Computed values

Calculations on the calcium yttrium oxide CaY$_2$O$_4$ (#227) with DD-RSH-CAM+SOC yield a theoretical bandgap of 7.39 eV.

With DFT (PBEsol), we obtain for the cesium potassium lead fluoride CsKPbF$_6$ (#149) an elastic modulus C$_{33}$ of 14.10 GPa, an elastic modulus C$_{44}$ of 7.57 GPa, a polycrystalline Poisson's ratio ν (Hill average) of 0.322, a longitudinal wave velocity of the polycrystalline aggregate of 2.488 km s⁻¹, a polycrystalline shear wave velocity of 1.276 km s⁻¹ and a Debye temperature derived from elastic moduli of 148.3 K.

Calculations on alpha-LaS$_2$ (#14) with PBEsol+D3(BJ) yield a theoretical lowest direct bandgap of 0.628 eV.

Calculations on SnAg$_2$BaS$_2$Se$_2$ (#5) ((001) in-plane biaxial strain of +1%) with hybrid DFT (HSE06) yield a theoretical lowest direct bandgap of 1.764 eV, an energy relative to the unstrained structure of 0.777 meV per atom and a ⟨σ$_∥$⟩ (tension positive) of 0.447 GPa.

With PET-MAD-S 1.6 (machine-learned potential), we obtain for the potassium tin bromide K$_2$SnBr$_4$ (#12) an E$_{form}$ of -1.59 eV atom⁻¹.

Calculations on Fe$_3$PtCo$_2$ intermetallic (#65) with MACE-MPA-0 (machine-learned potential) (remark: doubtful: it relaxed to a cell whose proportions differ from the given one's by over 8%) yield a Hill shear modulus of 54.07 GPa, a Young's modulus (Voigt–Reuss–Hill average) of 147.6 GPa, a polycrystalline Poisson's ratio ν (Hill average) of 0.365, a longitudinal wave velocity of the polycrystalline aggregate of 4.888 km s⁻¹, a polycrystalline shear wave velocity of 2.255 km s⁻¹ and a Debye temperature derived from elastic moduli of 325.9 K.

With PET-OMat-S (machine-learned potential), we obtain for Ag2Ga2S3Te (C2) (-0.75% biaxial strain in the (010) plane) a min. optical phonon freq. at Γ (imag. as negative) of 26.61 cm^-1.

With revPBE0, we obtain for PbSiS4 (I-4) a theoretical lowest direct bandgap of 2.735 eV.